Simulation summary

DFT-r2SCAN predicts that interstitial fluorine (F_i) in indium gallium zinc oxide InGaZnO4 (P2/m) (ordered rows of gallium and zinc, defect charge -1) (remark: such values missed their lab check, which had only other elements) has a defect-induced change in the 2p binding energy of one gallium atom 2.0 Å from the center of the defect (initial-state model, relative to the perfect crystal) of -0.50 eV, a mean initial-state Zn 2p binding energy shift of 2 atoms at 2.0 Å from the defect centre, relative to the pristine crystal of -0.63 eV and a mean initial-state In 3d binding energy shift of 3 atoms at 3.0 Å from the defect centre, relative to the pristine crystal of -0.17 eV.
DFT-HSE06 gives intermetallic BaCd (Pm-3m) (r2SCAN-optimized geometry) a ballistic conductance per unit area across the (001) plane of 0.424 ×10¹⁵ S/m², a ballistic conductance per unit area across the (110) plane of 0.461 ×10¹⁵ S/m² and a ballistic conductance per unit area across the (111) plane of 0.484 ×10¹⁵ S/m².
HSE06 on r²SCAN geometries predicts that an In atom (neighbours O at 2.09, 2.11, 2.12, 2.15 and 2.17 Å; nearest metal Zn at 3.07 Å; 3.59 Å from the defect) at interstitial H (charge +1; as a hydroxyl; nearest metals Zn at 2.3 Å, In at 2.6 Å, In at 2.6 Å, Zn at 2.6 Å and In at 3.0 Å) in amorphous mixed oxide of indium, gallium and zinc in the atomic proportions 4:2:3 (remark: such values missed their lab check, which had only other elements; a learned potential made the glass; the structure isn't a minimum in HSE06; includes a lasting rearrangement of the glass) has a ¹¹⁵In C_Q of -209 MHz and a η (EFG) of 0.71.
rev-vdW-DF2 predicts that OH* → H* + O* on O-precovered Ru(10-15) (8.9 O atoms/nm²) (A = 1.35 nm²) (remark: this method missed its lab check on clean surfaces' barriers; the layer rearranges into a higher form than its reference, and a lower one may exist; the barrier may be too high, as the path starts above the reactants' lowest state; the search may have missed a lower arrangement of the layer) has an activation energy from the adsorbed reactant of 1.30 eV and an Ea,rev (from separately adsorbed products) of 0.61 eV.